Simulation summary

4H-silicon carbide (P6_3mc), interstitial C (C(i)), 4H polytype, charge +1, spin 1/2, about C1 symmetry, nucleus: C with 4 Si at 1.84 to 1.90 Å, 2.79 Å from the atom with the most spin | r²SCAN on HSE06 geometries (remark: in a test radical the isotropic part was over 25% off the all-electron value) | isotropic ¹³C hyperfine coupling a: 26.7 MHz | axial ¹³C hyperfine coupling b (A∥ = a + 2b): 4.44 MHz